- BiIn2Li2Sb (P4/nmm): r²SCAN+rVV10 formation energy -0.24 eV/atom
- PtLaSb (F-43m): r²SCANh formation energy -1.39 eV/atom
- BeY2Si3 (P6/mmm): DFT (r2SCAN) formation energy -0.71 eV/atom
- TlZn10Hg (I41/amd): DFT (PBEsol) formation energy 0.03 eV/atom
- SnHfO4 (P21212): DFT (r2SCAN) formation energy -2.80 eV/atom
- ordered Cd0.15Zn0.85O (P-4): hybrid DFT (HSE06) formation energy -1.44 eV/atom
- Ge2B2O7 (C2/m): DFT (r2SCAN) formation energy -2.00 eV/atom
- SiO2 (C2/m): DFT (r2SCAN) formation energy -3.00 eV/atom; vs experiment: SiO2 (alpha, P3121): formation enthalpy -910.94 kJ/mol, or -3.1471 eV/atom (298 K)
- Sc2Te2Se (R-3m): r²SCAN+rVV10 formation energy -1.55 eV/atom
- HgGeSe (P21/m): r²SCAN+rVV10 formation energy -0.10 eV/atom
- In2P2O7 (P21/c): r²SCAN+rVV10 formation energy -2.16 eV/atom
- Be2Hf4GeSiTe2 (Pmm2): r²SCAN+rVV10 formation energy -0.78 eV/atom